hexagonal WC (P6̄m2), WC-type phase, stretched in the [0001] direction under uniaxial stress conditions; DFT (r2SCAN); bond distance r_W–C (bond with the largest elongation, ε_tensile = 0%) 2.199 angstrom; bond distance r_W–C (bond with the largest elongation, ε_tensile = 1%) 2.206 angstrom; bond distance r_W–C (bond with the largest elongation, ε_tensile = 2.5%) 2.217 angstrom; bond distance r_W–C (bond with the largest elongation, ε_tensile = 5%) 2.236 angstrom; bond distance r_W–C (bond with the largest elongation, ε_tensile = 7.5%) 2.255 angstrom; bond distance r_W–C (bond with the largest elongation, ε_tensile = 10%) 2.275 angstrom